## Zr-Mo compound Zr4Mo (I4/m)
r2SCAN+rVV10 results
density of states within about 0.2 eV of the Fermi level: 1.170 states/eV per atom

## bismuth telluride (BiTe3) (P4/mmm)
N12 results
remark: doubtful
density of states within about 0.2 eV of the Fermi level: 0.573 states/eV per atom

## Zr-Nb-Sn compound ZrNbSn (I4/mmm), biaxially strained by +1% in the (110) plane
DFT (LDA) results
density of states within about 0.2 eV of the Fermi level: 0.563 states/eV per atom
energy relative to the unstrained cell: 4.319 meV/atom
mean in-plane stress, positive in tension: 3.326 GPa

## ordered MgHf0.5Zr0.5Au2 (P4/mmm), fixed Mg2HfZrRh4 cell
DFT-r2SCAN results
density of states within about 0.2 eV of the Fermi level: 0.404 states/eV per atom